{"compound": "a-Si₃N₄ slab terminated by NH₂ (4.3 nm⁻²) and NH (4.3 nm⁻²)", "system": "reaction [CH3O3S]* + Ru(tmm)(CO)3 → [CH3O3S]Ru(tmm)(CO)2* + CO (Ru(tmm)(CO)3 = tricarbonyl(trimethylenemethane)ruthenium) at a full inhibitor layer of methanesulfonic acid (bound by MeSO3H + NH2* → CH3SO3* + NH3; 3.4 per nm²), supercell area 1.16 nm², p_gas = 10 Pa", "method": "transition-state theory on r2SCAN+rVV10", "remark": "not checked against measurements; an unconfirmed saddle; its edge-sharing tetrahedra may be unusually reactive; one patch of a glass that a learned potential made; the slab has a lower form; with estimated vibrations", "log10 of the net rate per site in s⁻¹, ignoring competing reactions (150 °C)": -16.4, "log10 of the net rate per site in s⁻¹, ignoring competing reactions (250 °C)": -13.3, "log10 of the net rate per site in s⁻¹, ignoring competing reactions (350 °C)": -11.2}
{"compound": "gas-phase reaction SiMe3(OEt) → SiMe2(OEt) + Me", "method": "ωB97M-V//PBE0-D3(BJ)", "bond dissociation enthalpy at 298 K [kJ/mol]": 399.2, "Gibbs energy of reaction at 298 K and 1 bar [kJ/mol]": 348, "Gibbs energy of reaction at 500 K and 1 bar [kJ/mol]": 313, "Gibbs energy of reaction at 700 K and 1 bar [kJ/mol]": 279}
{"compound": "2L α-In₂Se₃ (tetrahedral sides inward, AcBbA/BcCaB → AcBbA/CaAbC sliding)", "system": "biaxial strain of +1%, stacking sequence read from the bottom up, capital letters denote anions", "method": "optB86b-vdW", "remark": "not checked against measurements; a layer's own planes slip at some shifts, so it may keep its form only by symmetry", "lattice constant (fixed at the lone layer's with this strain) [Å]": 4.088, "change in the electrostatic potential step (vacuum above minus below) [mV]": 12.4, "switchable 2D polarization (half the magnitude of the change in the vertical dipole per area) [pC/m]": 0.055}
{"compound": "Si(111), with one H on each top Si atom, after adsorbing 0.9 HF per nm²", "system": "1.15 nm² cell", "method": "r2SCAN+rVV10", "remark": "a rebuilt layer, which a real surface needn't reach; this method missed its lab check on level shifts", "shift of the vacuum level from the unmodified surface (against the potential deep in the slab) [eV]": 0.39}
{"compound": "180° domain wall on the (101̄0) plane in wurtzite Zn₀.₅₀₀Mg₀.₅₀₀O", "system": "zigzag inversion domain boundary (IDB*), single random configuration of 216 sites", "method": "r2SCAN on r2SCAN+rVV10 geometries", "remark": "not checked against measurements", "wall energy [mJ/m²]": 146, "mean barrier for the wall to move one step, held flat [mJ/m²]": 205}
{"compound": "an isolated pair of neutral Li and Tl atoms", "system": "lowest electronic state found, relative to the separate atoms", "method": "scalar-relativistic MP2", "remark": "not checked against measurements; lacks spin-orbit coupling, which matters here", "interaction energy (0.7 Å apart) [eV]": 152.9, "interaction energy (0.8 Å apart) [eV]": 97.69, "interaction energy (0.9 Å apart) [eV]": 63.13, "interaction energy (1 Å apart) [eV]": 41.40, "interaction energy (1.1 Å apart) [eV]": 27.65, "interaction energy (1.2 Å apart) [eV]": 18.78}
{"compound": "the second transition state in the aqueous cleavage of the Si-N bond of Si(NHSiH3)2F-NHSiH3 (a cluster model of silicon nitride) by HF with acetic acid", "system": "3 further explicit waters, etchant at 1 mol/L, its parts already together, associative path; at this point: H transfer", "method": "ωB97M-V/SMD//B3LYP-D4", "Si-N Wiberg bond order (bond to the leaving group)": 0.76, "intrinsic atomic orbital charge on the central Si [e]": 1.82, "intrinsic atomic orbital charge on the leaving N [e]": -1.18}
{"compound": "bare W(110)", "system": "reaction Hf(NMe2)4 → Hf(NMe2)3* + NMe2* (Hf(NMe2)4 = tetrakis(dimethylamido)hafnium) at a full inhibitor layer of isopropanol (bound by iPrOH → C3H7O* + ½ H2; 4.0 per nm²), 1.48 nm² cell", "method": "optB88-vdW//r2SCAN+rVV10", "remark": "not checked against measurements", "reaction energy (from the separated reactants to the adsorbed products) [eV]": 1.45}
{"compound": "gas-phase dissociative ionization e⁻ + BMe2(OEt) → BMe2 + OEt⁺ (rearranged) + 2 e⁻", "method": "B2GP-PLYP-D3(BJ)//ωB97X-D3(BJ)", "remark": "not checked against measurements", "thermochemical threshold energy at 0 K [eV]": 12.08}
{"compound": "free-standing (001) slab of polar orthorhombic (Pca21) HfO₂ with 6 cation layers", "system": "polar axis along c, under +3% biaxial strain, clean surfaces labeled by the as-cut polarization", "method": "r2SCAN+rVV10", "remark": "not checked against measurements; the film left that phase as it relaxed, and what it became depends on the search", "effective coordination number in cation layer 1 (counted from the polarization's positive face)": 5.1, "effective coordination number in cation layer 2 (counted from the polarization's positive face)": 6.6, "effective coordination number in cation layer 3 (counted from the polarization's positive face)": 6.7, "effective coordination number in cation layer 4 (counted from the polarization's positive face)": 6.7, "effective coordination number in cation layer 5 (counted from the polarization's positive face)": 6.6, "effective coordination number in cation layer 6 (counted from the polarization's positive face)": 5.1}
{"compound": "reaction N(CH3)2* → CH3NCH2* + H* on Si-terminated ZrSi2(021) (axes c < a < b)", "method": "r2SCAN+rVV10//rev-vdW-DF2", "remark": "not checked against measurements", "reaction energy (each species adsorbed separately) [eV]": 0.22}
{"compound": "(2×1) phase of H-covered Si(001)", "system": "reaction H* + H* → H2(g) (recombinative desorption) at the two atoms of one dimer (Ge-H and Ge-H), 2.36 nm² surface cell", "method": "transition-state theory on ωB97M-V//r2SCAN+rVV10", "remark": "r2SCAN+rVV10 missed its lab check on barriers", "log10 of the rate constant of crossing the barrier in s⁻¹ (400 °C)": -5.3, "log10 of the rate constant of crossing the barrier in s⁻¹ (600 °C)": -0.9, "log10 of the rate constant of crossing the barrier in s⁻¹ (800 °C)": 1.8, "log10 of the rate constant of crossing the barrier in s⁻¹ (1000 °C)": 3.7}
{"compound": "4H-SiC(0001), with one F on each top Si atom", "system": "etch step (*C)3SiF + H(g) → (*C)2SiHF + *C• (H• breaking the Si-C back bond, from the Si side), 0.98 nm² cell", "method": "r2SCAN+rVV10", "remark": "on the hexagonally stacked one of this polytype's two terraces", "change in the cell's outward dipole (with the products adsorbed, from the surface before the step) [e Å]": 0.05}
{"compound": "reaction Ir(EtCp)(chd)* → Ir(cyclo[C(CHCH3)CHCHCHCH])(chd)* + H* on Ir(111)", "system": "chd: 1,3-cyclohexadiene", "method": "optB88-vdW//rev-vdW-DF2", "remark": "this method puts whole depositions too far uphill", "reaction energy (each species adsorbed separately) [eV]": -2.77}
{"compound": "Ta(NH2)Cl3 adsorbed on N-terminated ε-TaN(10-11)", "method": "optB88-vdW//rev-vdW-DF2", "remark": "the same calculation in rev-vdW-DF2 missed its lab check; some starts fell apart, so it may be short-lived", "formation energy (against Ta(s), HCl(g), NH3(g) and H2(g)) [eV]": -7.42}
{"compound": "a shorted capacitor of polar (Pca21) Hf0.5Zr0.5O2 (111) between Ru(0001) electrodes", "system": "6 cation planes thick, ordered alloy, hcp Ru strained to fit the film, abrupt single-domain model, polarization counted from cubic fluorite, with 1 O added for each outermost cation at its top interface, polarized away from the top interface", "method": "r2SCAN+rVV10", "remark": "not checked against measurements", "out-of-plane zero-field polarization of the structure in the film's middle (counted from cubic fluorite) [μC/cm²]": 23.6, "electric displacement field in the film's middle [μC/cm²]": 21.7, "out-of-plane strain in the film's middle (relative to the bulk at the same in-plane lattice) [%]": 0.2, "mean out-of-plane polar cation-anion offset in the bulk [Å]": 0.17}